{"formula": "La2FeAlO6", "sg": "R-3, no. 148", "case": "+2.4% uniaxial strain parallel to [1-100]", "xc": "PET-OMat-S (machine-learned potential)", "energy relative to the unstrained structure [meV atom⁻¹]": -0.251, "σ_uniaxial (tensile > 0) [GPa]": 3.416}
{"formula": "Pb2TeS", "sg": "R-3m", "case": "+3% biaxial strain in the (0001) plane, other dimensions held", "xc": "DFT (PBE)", "energy relative to the unstrained structure [meV atom⁻¹]": 16.40, "average of the two in-plane principal stresses (tension taken as positive) [GPa]": 2.681}